Task: estimate the r2SCAN meta-GGA result for an O atom (bonded to 1 In, 1 Ga and 1 Zn; 3.05 Å from the defect) at interstitial H (charge -1; as H on metal; nearest metals Ga at 1.8 Å, In at 1.9 Å, Ga at 2.7 Å, Zn at 3.0 Å and In at 3.1 Å) in non-crystalline InGaZnO<sub>4</sub> (remark: not checked against measurements; a learned potential made the glass; usually not the lowest form at this charge; without the cell's charged background, about 0.2 eV higher per unit of positive charge; with the core hole its sign may differ).
Answer: initial-state ΔBE(O 1s) vs. the O mean in the defect-free film -0.03 eV and O 1s binding energy shift without final-state effects, relative to the same atom in the absence of the defect 0.09 eV